Computed values

subsurface interstitial O under the Sc-terminated ScSi(010) surface, axes c < a < b, the most weakly bound atom of an adsorbed layer of 10.3 O atoms/nm² (6 per cell), with the others left on the surface, most stable site 2.15 to 4.3 Å deep
functional: RPBE on rescaled rev-vdW-DF2 geometries
remark: the same calculation in rev-vdW-DF2 missed its lab check on pure metals; a whole plane shifted sideways, so it may depend on the slab's size; reference state: metastable, as a structure with a displaced host atom lies lower
energy with respect to surface-adsorbed O: 0.77 eV

subsurface interstitial O under the Si/Ti-terminated C54-TiSi2(131) surface, axes a < b < c, the most weakly bound atom of an adsorbed layer of 9.5 O atoms/nm² (7 per cell), with the others left on the surface, most stable site 2.15 to 4.3 Å deep
functional: BEEF-vdW on rescaled rev-vdW-DF2 geometries
remark: the same calculation in rev-vdW-DF2 missed its lab check on pure metals
energy with respect to surface-adsorbed O: 2.31 eV